SiMe3Cl adsorbed on hydroxylated α-Al2O3(0001), with 5.1 terminal OH and 5.1 bridging OH per nm², coverage 0.73 per nm², reacted: split into SiC3H9 (on O) and Cl (on Al), 1 Si-Cl bond opened / rev-vdW-DF2//r²SCAN+rVV10 (remark: not checked against measurements; other products may be lower) / energy change on reactive adsorption of the gas-phase molecule (negative if exothermic) -1.36 eV
hexafluorobutadiene adsorbed on GaN(0001), with OH on three in four of the top Ga atoms and H2O on the rest, coverage 0.95 per nm², reacted: split into C4H2OF5 (with H2O from the surface, on O) and F (on Ga), 1 C-F bond opened / RPBE-D3//r²SCAN+rVV10 (remark: not checked against measurements; the slab has an unscreened polarization field; the surface is metastable, as it has a lower form; other products may be lower) / energy change on reactive adsorption of the gas-phase molecule (negative if exothermic) -2.08 eV
XeF2(ads) on bare β-phase Si3N4(0001), coverage 0.67 per nm², reacted: split into Xe (on Si) and 2 × F (on Si), 2 Xe-F bonds opened / rev-vdW-DF2//r²SCAN+rVV10 (remark: not checked against measurements; the surface is metastable, as it has a lower form) / energy change on reactive adsorption of the gas-phase molecule (negative if exothermic) -7.17 eV
Hf(NMe2)4 adsorbed on amorphous Ta2O5 with 4.7 OH per nm², coverage 0.79 per nm², reacted: HfC8H26N4 (with H2 from the surface, on O) / ωB97M-V//r²SCAN+rVV10 (remark: not checked against measurements; one small patch, and a learned potential made the glass; the surface is metastable, as it has a lower form; other products may be lower) / energy change on reactive adsorption of the gas-phase molecule (negative if exothermic) -4.54 eV
SiH3(NMe2) adsorbed on bare 4H-SiC(11-20), coverage 0.93 per nm², reacted: split into SiC2H8N (on C and Si) and H (on Si), 1 Si-H bond opened / r²SCAN+rVV10 (remark: this method missed its lab check; other products may be lower) / energy change on reactive adsorption of the gas-phase molecule (negative if exothermic) -4.44 eV
SiMe3(NHSiMe3) adsorbed on fluorinated rutile TiO2(110), with 5.2 terminal F and 5.2 bridging F per nm², coverage 0.87 per nm², reacted: Si2C6H19NF (with F from the surface, unbound), 1 Si-C bond opened and 1 C-N bond formed / HSE06-D3//r²SCAN+rVV10 (remark: not checked against measurements; electrons probably enter the slab's conduction band, so it's sensitive to the cell and method; depends on the slab's thickness; the surface is metastable, as it has a lower form; other products may be lower) / energy change on reactive adsorption of the gas-phase molecule (negative if exothermic) -2.02 eV
ClF3 on clean hexagonal La2O3(0001), coverage 0.83 per nm², reacted: split into FCl (on La) and 2 × F (on La), 2 Cl-F bonds opened / ωB97M-V//r²SCAN+rVV10 (remark: not checked against measurements; other products may be lower) / energy change on reactive adsorption of the gas-phase molecule (negative if exothermic) -4.67 eV
H2O2 adsorbed on bare Al(111), coverage 0.91 per nm², reacted: split into OH2 (on Al) and O (on Al), 1 O-O and 1 O-H bonds opened and 1 O-H bond formed / RPBE (remark: the same calculation in r2SCAN+rVV10 missed its lab check) / energy change on reactive adsorption of the gas-phase molecule (negative if exothermic) -5.32 eV
NF3 on the clean rutile SnO2(110) surface, coverage 0.78 per nm², reacted: split into NO (with O from the surface, unbound) and 3 × F (on Sn), 3 F-N bonds opened / RPBE-D3//r²SCAN+rVV10 (remark: not checked against measurements; depends on the slab's thickness; other products may be lower) / energy change on reactive adsorption of the gas-phase molecule (negative if exothermic) -5.69 eV
SiH3 on 1 ML H-capped Si(111) (one H atop each top Si), coverage 0.87 per nm², reacted: SiH4 (with H from the surface, unbound) / ωB97M-V//r²SCAN+rVV10 (remark: not checked against measurements; other products may be lower) / energy change on reactive adsorption of the gas-phase molecule (negative if exothermic) -0.70 eV
F2 adsorption complex on clean Cu(100), coverage 0.99 per nm², reacted: split into 2 × F (on Cu), 1 F-F bond opened / rev-vdW-DF2 (remark: the same calculation in r2SCAN+rVV10 missed its lab check) / energy change on reactive adsorption of the gas-phase molecule (negative if exothermic) -6.06 eV
InMe3 adsorbed on bare Ge(111), with adatoms and rest atoms (2×2), coverage 0.60 per nm², reacted: split into InC2H6 (on Ge) and CH3 (on Ge), 1 In-C bond opened / HSE06-D3//r²SCAN+rVV10 (remark: the same calculation in r2SCAN+rVV10 missed its lab check; other products may be lower) / energy change on reactive adsorption of the gas-phase molecule (negative if exothermic) -2.34 eV
GaMe3 adsorbed on GaAs(100)-(2×2), ending in As-S pairs, coverage 0.78 per nm², reacted: split into GaC2H6 (on As and S) and CH3 (on As), 1 Ga-C bond opened / rev-vdW-DF2//r²SCAN+rVV10 (remark: not checked against measurements; other products may be lower) / energy change on reactive adsorption of the gas-phase molecule (negative if exothermic) -1.82 eV
SiH2(NEt2)2 adsorbed on bare Pd(111), coverage 0.61 per nm², reacted: split into SiC8H21N2 (on Pd) and H (on Pd), 1 Si-H bond opened / rev-vdW-DF2 (remark: the same calculation in r2SCAN+rVV10 missed its lab check; other products may be lower) / energy change on reactive adsorption of the gas-phase molecule (negative if exothermic) -3.35 eV
HCOOH adsorbed on hydroxylated wurtzite ZnO(0001), with 5.6 bridging OH per nm², coverage 0.92 per nm², reacted: split into OH (on Zn) and CHO (on O and Zn), 1 C-O bond opened / r²SCAN+rVV10 (remark: not checked against measurements; the slab has an unscreened polarization field; other products may be lower) / energy change on reactive adsorption of the gas-phase molecule (negative if exothermic) -2.20 eV
H2O2 adsorbed on bare In0.5Ga0.5As(110), coverage 0.69 per nm², reacted: split into OH (on As) and OH (on Ga), 1 O-O bond opened / ωB97M-V//r²SCAN+rVV10 (remark: the same calculation in r2SCAN+rVV10 missed its lab check; the alloy is an ordered stand-in; other products may be lower) / energy change on reactive adsorption of the gas-phase molecule (negative if exothermic) -3.60 eV